RPBE gives the a fault with a vector of about [0.25 -0.5 0.25], which began as the Al-rich antiphase boundary on (1 0 1) with displacement vector 1/2[1 -1 0] in L12 Al3Lu (remark: not checked against measurements; it slid to another displacement vector as it relaxed) an antiphase boundary energy at the chemical potential of elemental Al of 0.253 J/m².

DFT (PBEsol) gives the 1/2[1 -1 1] APB on the (3 1 0) plane of CsCl-type RhAl (remark: not checked against measurements) an E_APB of 1.902 J/m².

DFT (PBEsol) gives the a fault with a vector of about [0 -0.5 0.33], which began as the Mo-rich antiphase boundary on (0 0 1) with displacement vector 1/3[0 0 1] in C11b MoSi2 (remark: not checked against measurements; it slid to another displacement vector as it relaxed) an antiphase boundary energy at the chemical potential of elemental Si of 2.372 J/m².